compound  symmetry  method  calculated energy gap [eV]
Tl3OI  P63/mmc  r²SCAN+rVV10  1.53
YLuLi2O4  P2_1  hybrid DFT (HSE06)  5.71
SnIr2Zr2  P4/mbm  DFT (r2SCAN)  0.00
MgBaSi  P-62m  hybrid DFT (HSE06)  0.00